{"formula": "Nb2Be2MgS6", "sg": "Pc, monoclinic", "xc": "r2SCAN meta-GGA", "calculated E_gap [eV]": 1.21}
{"formula": "Pb2NaRbSe3", "sg": "C2, monoclinic", "xc": "r²SCAN+rVV10", "E_f [eV atom⁻¹]": -0.86}
{"formula": "Li5NdCu2", "sg": "Cmcm", "xc": "r2SCAN meta-GGA", "cell volume per atom [Å3/atom]": 19.4}
{"formula": "Li2BeTeBr2", "sg": "P63mc", "xc": "r2SCAN meta-GGA", "calculated E_gap [eV]": 3.71}